First-principles data

When PbCaZrTiO6 (space group I-4, no. 82) is calculated with DFT (PBEsol) (remark: doubtful: it includes the strain energy of another functional's geometry), the energy of mixing from PbCaTi2O6 and PbCaZr2O6 in the I-42m structure is 4.445 meV/atom.